Calculated properties

Crystal, Space group, System, Method, Result
ordered Si0.5Sn0.5, No. 194, -, DFT (LDA), density of states within about 0.2 eV of the Fermi level 0.513 states/eV per atom; mean Fermi velocity 10.64 10⁵ m/s; energy relative to the I-4m2 structure 40.78 meV/atom
A15 Mo3Sn, No. 223, -, LAK, density of states within about 0.2 eV of the Fermi level 0.560 states/eV per atom
layered LiTiO2, R-3m, on the lattice of LiMoO2, DFT (PBE), density of states within about 0.2 eV of the Fermi level 0.331 states/eV per atom; mean Fermi velocity 4.459 10⁵ m/s
MgGePAs, R3m, -, PW91, density of states within about 0.2 eV of the Fermi level 0.347 states/eV per atom; mean Fermi velocity 3.230 10⁵ m/s